Calculated properties

Cu3Hg2In3Te8 in P-4 was studied in PBE0, where its theoretical bandgap energy equals 1.31 eV.
Within HSEsol, Mg6SeS5 in P-62m is found to have a theoretical bandgap energy of 4.14 eV.